crystal  symmetry  case  experiment  method  remark  result
NaLiZrSe3  C2/m  +0.8% biaxial strain in the (001) plane  -  DFT (PBEsol)  -  total energy per atom referenced to zero strain 0.773 meV per atom; direction-averaged in-plane stress σ$_{ip}$ (positive for tension) 0.704 GPa
RuLa$_{2}$Ba  No. 160  -  -  MS-B86bl  -  mean atomic volume 39 Å³/atom
magnesium orthogermanate  No. 70  -  -  rigid-ion Morse (force field)  -  ΔE relative to Fd$\bar{3}$m 211.4 meV per atom
AlTa$_{8}$  No. 139  under biaxial strain of -1% in the (001) plane  -  hybrid DFT (HSE06)  -  density of states within about 0.2 eV of the Fermi energy 0.709 states/eV per atom; total energy per atom referenced to zero strain 2.678 meV per atom; direction-averaged in-plane stress σ$_{ip}$ (positive for tension) -2.438 GPa
HgAg$_{2}$GeTe$_{4}$  No. 121  -  -  PET-OMAD-S (machine-learned potential)  without LO-TO splitting  highest optical phonon frequency at Γ 213 cm-1
GaZn$_{2}$La$_{3}$  No. 123  under biaxial strain of -1.5% in the (100) plane  -  hybrid DFT (HSE06)  -  mean atomic volume 27 Å³/atom
PtCa$_{2}$B  No. 160  -  -  DFT (PBEsol)  doubtful  Fermi-surface average of v$_{F}$ 3.318 10⁵ m/s; bulk resistivity × MFP, c direction 27.44 10⁻¹⁶ Ω m²
ordered GaP$_{0.75}$As$_{0.25}$  No. 156  under biaxial strain of -0.5% in the (11$\bar{2}$0) plane  GaP0.75As0.25 (alloy, F-43m): band gap = 2.12 eV (300 K, indirect, single-crystal epitaxial film, optical measurement)  HISS  -  calculated E$_{g}$ 2.1 eV
TiZrAs  No. 139  P = 10 GPa  -  AM05  -  mean atomic volume 16 Å³/atom
SnIrCoMn  No. 47  -  -  DFT (PBEsol)  -  ρ 12.43 g/cm^3; mean distance to the closest neighbouring atom 2.651 Å; length of lattice vector a 3.513 Å; unit-cell edge length b 3.971 Å; c 4.069 Å; mean Ir-site bond distance (CN = 14) 2.840 Å
Bi$_{3}$AsS$_{3}$Te$_{3}$  No. 6  -  -  HSE06+D3(BJ)  -  calculated minimum direct energy gap 0.635 eV; orientationally averaged effective hole mass (harmonic average) 0.161 mₑ
ordered Rb$_{1.5}$K$_{0.5}$S  No. 115  -  -  PBE0-1/3  -  mean atomic volume 38 Å³/atom
BaAuSi2P3  P21/m  -  -  HSEsol  -  calculated minimum direct energy gap 1.950 eV
In$_{3}$NAsSb  No. 8  -  -  WC  -  density of states within about 0.4 eV of the Fermi energy 0.198 states/eV per atom
CaAg2In  Fm-3m  at 3 GPa  -  rSCAN  -  density of states within about 0.2 eV of the Fermi energy 0.410 states/eV per atom; Fermi-surface average of v$_{F}$ 8.333 10⁵ m/s
PdTe5  P2/m  -  -  BEEF-vdW  -  density of states within about 0.2 eV of the Fermi energy 0.451 states/eV per atom